a lone Zn adatom at a step of Ta(110) whose edge runs along a close-packed row was studied in r²SCAN+rVV10 (remark: this method missed its lab check on barriers; the slab's magnetism may be an artefact), where its step-edge diffusion barrier (hopping along the step's foot) equals 0.272 eV.

Within PBEsol, the isolated Mo adatom on Zr(0001) at an A step (square microfacet) (remark: the same calculation in r2SCAN+rVV10 missed its lab check on barriers) is found to have a step-edge diffusion barrier (hopping along the step's foot) of 0.818 eV, a downhill hopping barrier across the step, from the upper edge of 0.073 eV and an Ea for step descent by exchange (initial state at the upper step edge) of 0.073 eV.